Calculated properties

At the LDA level, the point defect Bi_{Se} in CuAl₂AsSe₂ [I4̄m2] (1-in-10 replacement) shows a calculated gap between filled and empty levels of 0.000 eV. At the HSE06 level, the point defect Ni_{Cu} in 2H-YCuO₂ (1-in-8 replacement) shows a calculated gap between filled and empty levels of 2.064 eV, a net spin moment of the cell of 1 μB and a largest spin moment on one atom of 0.979 μB. At the WC level, the neutral point defect V_{In} (next to 3 P and 1 Sb) in In₄P₂AsSb [P3m1] (calculated in a cell of 32 atoms) shows a calculated gap between filled and empty levels of 0.000 eV. At the HSE06 level, Nb₆CS₇ [Pm] (distant pair) shows a calculated gap between filled and empty levels of 0.083 eV. At the PBEsol level, the point defect Cl_{S} (site 4 of 4) in a sheet of Hf₃TiS₄Se₄ (1-in-12 replacement) shows a calculated gap between filled and empty levels of 0.000 eV. At the HSE06 level, the neutral point defect Se_{Pb} (site 3 of 7) in Pb₇S₄Se₃ [P1] (calculated in a cell of 28 atoms) shows a calculated gap between filled and empty levels of 0.000 eV and a largest spin moment on one atom of 0.000 μB. At the HSE06 level, As substituting for Si in Ta2RuSi2 [C2/m] (1 in 12) shows a calculated gap between filled and empty levels of 0.000 eV. According to PBEsol, the neutral point defect V_{P} (next to 4 In) in In₅AlP₂As₄ [P3m1] (calculated in a cell of 48 atoms) (remark: doubtful: the moment doesn't fit the electron count, so bands are partly filled on this k-mesh) has a calculated gap between filled and empty levels of 0.000 eV. At the HSE06 level, Hg₁₀SSeTe₈ [P1] shows a calculated gap between filled and empty levels of 0.050 eV. At the TM level, the point defect As_{N} in chalcopyrite zinc tin nitride (1-in-16 replacement) shows a calculated gap between filled and empty levels of 0.000 eV. According to PBEsol, Sn substituting for In in InGa3BP5 [R3m] (1 in 7) has a calculated gap between filled and empty levels of 0.000 eV. At the r2SCAN0 level, the point defect P_{S} (site 2 of 4) in SnBi₄S₇ [P3̄m1] (1-in-21 replacement) shows a calculated gap between filled and empty levels of 1.036 eV, a net spin moment of the cell of 1 μB and a largest spin moment on one atom of 0.216 μB. At the r2SCAN level, the neutral point defect Agᵢ in 6H-perovskite Ba₃LaRu₂O₉ (calculated in a cell of 30 atoms) shows a calculated gap between filled and empty levels of 0.000 eV. According to HSE06+D3(BJ), Si substituting for P in P2S5 [C2/c] (1 in 8) has a calculated gap between filled and empty levels of 1.274 eV, a net spin moment of the cell of 0.992 μB and a largest spin moment on one atom of 0.365 μB. At the DD-r2SCANH level, the neutral point defect V_{O} (next to 3 Li and 3 Ta) in lithium orthotantalate [I4̄3m] (calculated in a cell of 32 atoms) shows a calculated gap between filled and empty levels of 3.714 eV. According to PBEsol, the point defect Sb_{Se} (site 4 of 8) in Cd₇HgSe₈ [P3m1] (1-in-24 replacement) has a calculated gap between filled and empty levels of 0.000 eV. At the DD-r2SCANH level, the neutral point defect Pbᵢ in K₂PbCr₂O₈ [R3̄m] (calculated in a cell of 26 atoms) shows a calculated gap between filled and empty levels of 0.785 eV, a net spin moment of the cell of 2 μB and a largest spin moment on one atom of 0.966 μB. According to LDA, the point defect As_{Te} (site 4 of 6) in BeHg₂Te₃ [P3m1] (1-in-24 replacement) has a calculated gap between filled and empty levels of 0.000 eV. According to vdW-DF3-opt2, In₃BN₄ [P4̄3m] has a calculated gap between filled and empty levels of 0.000 eV. At the DD-r2SCANH level, the neutral point defect V_{N} (site 6 of 7) in Al₈N₇P [Cm] (calculated in a cell of 32 atoms) (remark: doubtful) shows a calculated gap between filled and empty levels of 0.000 eV, a net spin moment of the cell of 0.500 μB and a largest spin moment on one atom of 0.076 μB. At the PBE0-1/3 level, P substituting for S (next to 1 Ba and 5 Sr) in BaSr3S4 [Cmmm] (1 in 16) shows a calculated gap between filled and empty levels of 2.630 eV, a net spin moment of the cell of 1 μB and a largest spin moment on one atom of 0.682 μB. According to PBEsol, CdZnSn2As4 [I-4] has a calculated gap between filled and empty levels of 0.000 eV. At the LDA level, the point defect Be_{Ga} in h-gallium(II) telluride (with 6.25% beryllium) shows a calculated gap between filled and empty levels of 0.000 eV. At the r2SCAN+SOC level, the point defect Si_{Ga} (site 2 of 3) in InGa₂As₃ [Pmm2] (1-in-8 replacement) shows a calculated gap between filled and empty levels of 0.000 eV.